Compound  Symmetry  System  Method  Maximum local magnetic moment (PBEsol+U+V) [μ_B]
Li4FeCr3O8  No. 115  element: Cr  PBEsol+U+V (U and V by linear response)  3.87